Calculated properties

formula	space group	functional	atomic volume [Å³ per atom]
Mn4RuSi3	P-31m, No. 162	DFT-r2SCAN	13.3
NiSi3	P21/m	DFT-r2SCAN	14.0